First-principles data

## dangling bond on a Ga atom back-bonded to two As and one O, near the interface between Al$_2$O$_3$ and GaAs(001) terminated by Ga, 0.5 Å into the GaAs from interface 2, the lower cation-terminated (001) face of GaAs against Al2O3, total charge 0, reaction: Ga• + HF → Ga-F + H
HISS results
remark: one path at one site in one model; not checked against measurements
reaction energy for infinitely separated reactants and products: 0.35 eV

## Ga dangling bond back-bonded to three N atoms near the interface of SiO$_2$ on the polar faces of Al$_{0.25}$Ga$_{0.75}$N, 0.6 Å into the Al0.25Ga0.75N from interface 1, the metal face, (0001), of Al0.25Ga0.75N against SiO2, total charge 0, reaction: Ga• + H2 → Ga-H + H
r²SCAN+rVV10 results
remark: one path at one site in one model; not checked against measurements
reaction energy for infinitely separated reactants and products: 1.28 eV

## O_3≡Si• defect near the SiO$_2$/Si(001) interface (model 3), 3.6 Å into the amorphous SiO2 from interface 2, total charge 0, reaction: Si• + HCl → Si-Cl + H
LC-ωPBE results
remark: one path at one site in one model; not checked against measurements
reaction energy for infinitely separated reactants and products: -0.38 eV

## SiO$_2$ on Si$_{0.75}$Ge$_{0.25}$(110) with the in-plane lattice parameter of the Si$_{0.75}$Ge$_{0.25}$ fixed to that of Si, Si dangling bond (backed by three Si, a centre of the Pb family) near the interface, 0.7 Å into the Si0.75Ge0.25 from interface 2, total charge 0, reaction: Si• + HF → Si-F + H
RPBE results
remark: one path at one site in one model; not checked against measurements
reaction energy for infinitely separated reactants and products: 0.92 eV

## a Si dangling bond (backed by two Si and one O) near the interface of Al2O3 on Si(001), 0.6 Å into the Si from interface 1, the upper (001) face of Si against Al2O3, total charge 0, reaction: Si• + HCl → Si-Cl + H
r2SCAN results
remark: one path at one site in one model; not checked against measurements
reaction energy for infinitely separated reactants and products: 1.00 eV

## silicon dangling bond with two N neighbors and one O neighbor, near the interface between Si(001) and Si$_4$O$_5$N$_2$, 1.9 Å into the amorphous Si4O5N2 from interface 1, total charge 0, reaction: Si• + HF → Si-F + H
HISS results
remark: one path at one site in one model; the bonds that change differ from those named; may include a change elsewhere in the stack; not checked against measurements
reaction energy for infinitely separated reactants and products: -0.89 eV